ordered Cd0.8Zn0.2Se0.6S0.2Te0.2 (C2) by Stillinger-Weber (force field) => energy of mixing from Cd4ZnS4Te and Cd4ZnSe4Te in the Imm2 structure 1.043 meV/atom